DFT results

| crystal | symmetry | functional | bulk modulus K [GPa] |
|---|---|---|---|
| MgAl<sub>2</sub>SiN<sub>4</sub> | Pmn2<sub>1</sub>, orthorhombic | r²SCAN | 199 |